DFT results

Calculations on the neutral point defect Ca_Sc in tetragonal CaSc2In9 (No. 123) (supercell of 24 atoms) with r²SCAN+D3(BJ)-ATM yield a DOS near E_F (about ±0.4 eV) of 0.426 states/eV per atom.
Calculations on the neutral point defect Vac_Al (3-fold site) in hexagonal Ba4CaAl5Sn (No. 187) (supercell size: 33 atoms, reference: pure elements) with r²SCAN+SOC (remark: doubtful: it includes the strain energy of another functional's geometry) yield an energy of formation of 1.11 eV.
With HSE12s, we obtain for the neutral point defect Vac_Co in ThCr2Si2-type SrCo2Si2 (No. 139) (supercell of 25 atoms) a DOS near E_F (about ±0.4 eV) of 0.242 states/eV per atom.
Calculations on the (0001) surface of Fe9PtPd2 (P-3m1) (12.7 Å film) with PBEsol yield an average nearest-neighbor distance ⟨d_NN⟩ of 2.567 Å, a distance between the top and bottom atomic planes of the slab of 10.70 Å and a minimum nearest-neighbour distance of 2.533 Å.
With PET-OMAD-S (machine-learned potential), we obtain for the point defect Bi_Mg in tetragonal ordered Mg0.25Cd0.5Hg0.25Se (No. 121) (site fraction 1/4) an energy of substitution of 2.54 eV.
Calculations on the neutral point defect Hf_Zr in cubic HfZrRuRh (No. 216) (supercell size: 32 atoms, reference: pure elements) with PBEsol yield an energy of formation of -0.19 eV.
Calculations on a neutral Al vacancy (site 2 of 3) in Al6PAs5 (P-4m2) (48-atom cell, from the pure elements) with HSE06 (remark: doubtful: it includes the strain energy of another functional's geometry) yield an energy of formation of 4.12 eV.
Calculations on the point defect B_C in hexagonal MgZr3C2 (No. 194) (site fraction 1/12) with PBEsol yield an energy of substitution of 1.08 eV.
Calculations on the (100) surface of Pd2GeSi (P21) (14.8 Å film) with PBEsol yield a surface energy of 0.84 J m⁻².
Calculations on the (010) surface of Pb5STe4 (C2/m) (9.0 Å film) with HSE06 yield an ionization potential of 4.90 eV.
With LDA, we obtain for the (110) facet of tetragonal In2SbSe (No. 123) (11.9 Å thin film) (remark: doubtful: it includes the strain energy of another functional's geometry) a surface energy of 0.38 J m⁻².
With AM05, we obtain for hexagonal Ti5Sn3 (No. 193) a DOS near E_F (about ±0.4 eV) of 0.969 states/eV per atom.